BaPd2Bi2 (space group P4/mmm) | DFT (PBEsol) | ρλ perpendicular to the c-axis: 19.75 10⁻¹⁶ Ω m² | ρλ figure of merit for c-axis transport: 18.07 10⁻¹⁶ Ω m² | VRH Poisson's ratio: 0.324 | speed of sound (longitudinal, polycrystalline): 3.083 km/s | polycrystalline shear wave velocity: 1.574 km/s | Debye temperature from elastic constants: 175.8 K
ordered In₀.₅Ga₀.₅Te (space group R3̄m, No. 166) | DFT (PBEsol) | ρλ perpendicular to the c-axis: 11.78 10⁻¹⁶ Ω m² | ρλ figure of merit for c-axis transport: 12.72 10⁻¹⁶ Ω m²
TaNi2 (space group I4/mmm), at 6 GPa | DFT (PBE) | ρλ perpendicular to the c-axis: 12.26 10⁻¹⁶ Ω m² | ρλ figure of merit for c-axis transport: 15.14 10⁻¹⁶ Ω m²
1T-palladium diselenide | rev-vdW-DF2 | ρλ perpendicular to the c-axis: 12.88 10⁻¹⁶ Ω m²